Calculated properties

| formula | space group | system | method | remark | result |
|---|---|---|---|---|---|
| (100) Ga2AlAs3 surface | I-4m2, no. 119 | 10.2 Å film | LAK | doubtful: it includes the strain energy of another functional's geometry | surface energy 0.79 J/m² |
| CuCrSe2 | R3m, no. 160 | - | DFT (LDA) | - | density of states within about 0.4 eV of the Fermi level 0.301 states/eV per atom; spin polarisation near the Fermi level 29.42 %; largest spin moment on one atom 2.672 μB |
| w-BN | P63mc | (10-10) surface, 4.4 Å film | DFT (r2SCAN) | - | ionization energy 5.93 eV |
| (001) TiSe surface | Pnma, no. 62 | 12.5 Å film | PET-MAD-S 1.6 (machine-learned potential) | - | surface energy 0.97 J/m² |
| Ti2MoCo2Si3 | Cmcm | - | DFT-PBEsol | - | density of states within about 0.4 eV of the Fermi level 0.572 states/eV per atom |
| TaW2N3 | P-6m2, no. 187 | neutral N interstitial (N_i), 24-atom cell, from the pure elements | DFT (LDA) | doubtful: it includes the strain energy of another functional's geometry | formation energy 1.68 eV |
| Ta | - | (110)-oriented film, about 9 Å thick | MS2 | - | density of states within about 0.2 eV of the Fermi level 1.322 states/eV per atom |
| Co3Ni2Si10 | C2/m | Fe substituting for Co (site 2 of 2), 1 in 6 | DFT-PBE | - | substitution energy 0.49 eV |